When KO2I (C2/c, #15) is calculated with MGGAC, the median optical transition energy is 8.189 eV.
We ran PET-MAD-S 1.6 (machine-learned potential) on LuAg2 (P6/mmm, #191) and found that its elastic stiffness constant C44 is 17.78 GPa, its isotropic Poisson ratio (VRH) is 0.369, its polycrystalline longitudinal elastic wave velocity vl is 3.207 km/s, its transverse wave speed cT in a polycrystalline solid is 1.462 km/s and its θD^el is 178.9 K.
We ran DFT (LDA) on ZrIr2Si3 (I4/mmm, #139) and found that its DOS within ~0.4 eV of EF is 0.471 states/eV per atom.
When Ta2MnOs (P4/mmm, #123) is calculated with PET-OMat-S (machine-learned potential), the atomic volume is 15.3 Å^3/atom.